{"formula": "Y₃Te₂S₂", "sg": "P1̄, no. 2", "case": "Va_Y⁰ (next to 3 S and 3 Te), 35-atom supercell, elemental reference states", "xc": "PET-OMat-S (machine-learned potential)", "formation energy [eV]": 2.74}
{"formula": "BaPd₂InGe(1 0 0) slab", "sg": "P4/nmm, no. 129", "case": "film thickness 9.0 Å", "xc": "LDA", "remark": "doubtful", "density of states within about 0.2 eV of the Fermi level [states/eV per atom]": 0.724}
{"formula": "Sc₅CSe₄", "sg": "I4/m, no. 87", "case": "Va_Sc⁰ (6-fold site), 30-atom supercell, elemental reference states", "xc": "PBEsol", "formation energy [eV]": 2.32}
{"formula": "Cs3MoO3F3", "sg": "R3", "case": "Ta substituting for Mo, 1 in 4", "xc": "TM", "remark": "doubtful: it includes the strain energy of another functional's geometry", "substitution energy [eV]": -0.54}
{"formula": "YInAl₂N₄", "sg": "I4̄, no. 82", "case": "Va_Al⁰ (site 1 of 2), 40-atom supercell, elemental reference states", "xc": "PBEsol", "formation energy [eV]": 9.20}
{"formula": "Sc3AlO", "sg": "Pm-3m", "xc": "optB88-vdW", "density of states within about 0.4 eV of the Fermi level [states/eV per atom]": 0.671}
{"formula": "La₅Ga₂", "sg": "Ibam, no. 72", "xc": "PBEsol", "remark": "without LO-TO splitting", "highest zone-center phonon [cm-1]": 147}
{"formula": "Mg2CdS2Se", "sg": "Cmc21", "case": "Sb substituting for Mg, 1 in 12", "xc": "SevenNet-l3i5 (machine-learned potential)", "substitution energy [eV]": 3.30}